Crystal  Symmetry  System  Theory  Remark  Surface energy [J/m2]
Ga2In3PSb4  Imm2  (010) slab, 8.8 Å thick layer  HSE  doubtful: it includes the strain energy of another functional's geometry  0.47
Ti2RuNi2Al5  P4/mmm  (101) surface, 5.7 Å film  r²SCAN  -  2.36
Fe2Co2PtNi intermetallic  P-3m1  (10-10) slab, 10.5 Å thick layer  WC  doubtful: it includes the strain energy of another functional's geometry  2.44
Ca2MgSbBi  Cmc2_1  (100) slab, 9.4 Å thick layer  optB88-vdW  doubtful: it includes the strain energy of another functional's geometry  0.91
HgCd4S3Se2  R3m  (010) slab, 8.4 Å thick layer  GGA-PBEsol  -  0.33
Sc6ZnBi2  P-62m  (10-10) surface, 20.2 Å film  GGA-PBEsol  -  1.14
kotulskite (PdTe)  P63/mmc  (10-10) surface, 3.6 Å film  r2SCAN+rVV10  doubtful: it includes the strain energy of another functional's geometry  0.54
Pd2Se3  R-3c  (0001) surface, 5.5 Å film  HSE  doubtful: it includes the strain energy of another functional's geometry  0.58
TiNi2Al5 intermetallic  I4/mmm  (100) slab, 3.9 Å thick layer  r2SCAN+rVV10  -  2.12
TiPdIn intermetallic  P6_3/mmc  (10-10) slab, 16.0 Å thick layer  r2SCAN+D3(BJ)  -  2.10
CaCu2Al intermetallic  P6_3/mmc  (10-10) slab, 7.3 Å thick layer  GGA-PBEsol  -  1.44
L12 Cu3Pt  -  (111) slab, 8.5 Å thick layer  r²SCAN  -  1.61